Calculated properties

Ni2 Ta1 (space group Fd-3m) by hybrid DFT (HSE06) → bulk modulus 242 GPa
Ag3 Au1 Ti3 (space group Cmmm) by MACE-MPA-0 (machine-learned potential) → Debye characteristic temperature from elastic data 267.4 K
Ba1 Bi2 Ti1 (space group Cmcm) by PET-OMAD-S (machine-learned potential) → volume 32.2 A^3/atom
Al7 As1 P3 Sb3 (space group Imm2) by PET-OMAD-S (machine-learned potential) → formation energy per atom -0.13 eV/atom
Co2 Cu1 Zr2 (space group C2/c) by r2SCAN+rVV10 → D(E) averaged from about 0.2 eV below to about 0.2 eV above E_F 0.923 states/eV per atom
Fe1 In1 Rh2 (space group Pm-3m) by SOGGA (remark: doubtful: it includes the strain energy of another functional's geometry) → formation energy per atom -0.19 eV/atom
Cr1 Ti2 (space group I4/mmm), ε_biax = +3% in the (001) plane, all other strains zero by LDA (VWN) → D(E) averaged from about 0.2 eV below to about 0.2 eV above E_F 1.846 states/eV per atom, average Fermi velocity 2.220 10⁵ m/s
O1 Sr1 (space group P6_3/mmc), biaxially strained by -1% in the (11-20) plane by DD-r2SCANH → energy at which optical absorption first reaches 10 per micrometre 5.864 eV, reflectance at 589 nm 8.515 %, refractive index at 589 nm 1.824, optical constant k at λ = 589 nm 0.000, refractive index at 193 nm 2.155, optical constant k at λ = 193 nm 0.223 [expt.: unstrained O1 Sr1 (Fm-3m): refractive index = 1.87 (average index)]
Al1 Y1 (space group Cmcm) by DFT (PBEsol) → D(E) averaged from about 0.2 eV below to about 0.2 eV above E_F 1.180 states/eV per atom, average Fermi velocity 2.694 10⁵ m/s, Hill-averaged shear modulus G_H 36.76 GPa, Hill-averaged Young's modulus 92.02 GPa, Poisson's ratio (Hill) 0.252, longitudinal sound velocity v_l (polycrystalline) 5.234 km s⁻¹
Al2 Cu1 P1 S2 (space group I-4m2) by DFT (r2SCAN) → formation energy per atom -0.89 eV/atom
AgRu7 (space group Fm-3m) by vdW-DF (remark: doubtful) → D(E) averaged from about 0.2 eV below to about 0.2 eV above E_F 1.466 states/eV per atom
C2 N2 Te1 (space group Cmce), at p = 1.5 GPa by rVV10 → volume 19.8 A^3/atom
NaScTi2O6 (space group R3) by DD-r2SCANH → calculated E_g (direct) 5.268 eV
La4AgZn2Al (space group C2) by DFT (r2SCAN) (remark: doubtful: it includes the strain energy of another functional's geometry) → energy relative to the ordered R-3m structure -1.271 meV/atom
Be1 Cd4 Se3 Te2 (space group Imm2) by DFT (PBEsol) → conduction-band effective mass 0.08 m₀
Rb1 Sc1 Te2 (space group R-3m) by DFT (PBEsol) → unit-cell edge length a 4.257 angstrom, cell length c 25.06 angstrom, density 4.884 g/cm³, ⟨d_NN⟩ 3.089 angstrom
Co1 Pt1 Ti6 (space group I4/mmm), ε_biax = +2% in the (001) plane, all other strains zero by DFT (PBEsol) → E_strain 12.47 meV/atom, ⟨σ_∥⟩ (tension positive) 6.291 GPa
Ca2 Ge1 S4 (space group P2_1/m) by GLLB-SC → calculated energy gap 3.96 eV
Ge2 Hf1 Ta2 (space group P4/mbm), -1% [110] uniaxial strain by DFT (r2SCAN) → volume 17.0 A^3/atom
Mo2Se3Te (space group P-1), P-1 order with 46% unlike pairs by optB88-vdW → D(E) averaged from about 0.4 eV below to about 0.4 eV above E_F 0.318 states/eV per atom
BeMg3TeS3 (space group Amm2) by HSE06+BSE → reflectance at 589 nm 17.20 %, refractive index at 589 nm 2.417
Co1 Ga2 O6 (space group Pnnm), ferromagnetic order by hybrid DFT (HSE06) → magnetic moment per atom 0.33 μB per atom
Cu7 Ni2 (space group P-31m) by mBEEF → D(E) averaged from about 0.2 eV below to about 0.2 eV above E_F 0.498 states/eV per atom
S1 Sn1 (space group Imm2) by DFT-LDA (remark: doubtful: it includes the strain energy of another functional's geometry) → formation energy per atom -0.60 eV/atom [expt.: S1 Sn1 (Pnma): formation enthalpy = -105 kJ/mol]